Computed values

monoclinic CsK2Rb2F5 [C2/m, #12] by HSE06+BSE => binding energy E_bind of the lowest momentum-direct exciton 1.305 eV, lowest optically allowed excitonic transition energy 6.463 eV, n(589 nm) with excitonic effects 1.498
monoclinic LaNbO4 [P2/c, #13] by HSE06+BSE (remark: doubtful) => binding energy E_bind of the lowest momentum-direct exciton 1.077 eV, n(589 nm) with excitonic effects 2.173; vs experimental value: LaNbO4 (fergusonite, C2/c): refractive index = 2.077 (single crystal, least principal value)